First-principles data

monoclinic strontium phosphide (Sr5P3) [C2/m] by r2SCAN+rVV10 => barycentre of the filled part of the P 3p band referenced to the valence band edge Ev -2.45 eV
tetragonal intermetallic LaY2Au2 [P4/mbm], Mössbauer signal from 197Au nuclei by DFT (r2SCAN) => Mössbauer quadrupole splitting of gold -2.39 mm/s, gold electric field gradient (Vzz) -22.1 ×10²¹ V/m², η of the EFG at Au 0.33
Nb3W in contact with amorphous SiO2 by DFT (r2SCAN) (remark: a learned potential made the glass) => work per unit area to separate the interface without relaxation 2.238 J m-2
tetragonal intermetallic HfIr4Zn2Sn [P4/mmm] by DFT (r2SCAN) => hafnium electric field gradient (Vzz) -6.26 ×10²¹ V/m², magnitude of e²qQ/h at the Hf site 510 MHz, frequency of the uppermost Hf NQR line 109 MHz, iridium electric field gradient (Vzz) 15.4 ×10²¹ V/m², η of the EFG at Ir 0.13